With r2SCAN+D4, we obtain for a HfSeS(01-13) slab [P3m1] a specific surface energy of 0.4 J/m².

Calculations on an Al5V4(40-3) slab [C2/m] with r2SCAN yield a work function Φ of 4.3 eV.

With r2SCAN, we obtain for a FeV2Ge(131) slab [Ama2] a specific surface energy of 2.2 J/m².

With r2SCAN+rVV10, we obtain for TbP3S6 [P21/m] a density ρ of 3.38 g/cc and an energy relative to competing phases of 212 meV/atom.

Calculations on Zn8Ir4Ca [I4/mmm] with r2SCAN yield a theoretical Eg of 0.0 eV.

With r2SCAN+U, we obtain for a W2GdRbO8(110) slab [C2/c] an anion-site hydrogen adsorption energy ΔE_ads of 0.25 eV.

With r2SCAN+rVV10, we obtain for SnTb2Se4 [P2/m] a volume of 29 Å³ per atom.

Calculations on interstitial Cl in Sc3GaN [Pm-3m] with PBEsol yield a binding energy Eb of one inserted Cl atom of -0.84 eV, a relaxation volume Ω_rel of an interstitial chlorine atom of 16.2 Å3 and a M_tot(host cell + one Cl atom) − M_tot(host cell) of 0.00 Bohr magnetons.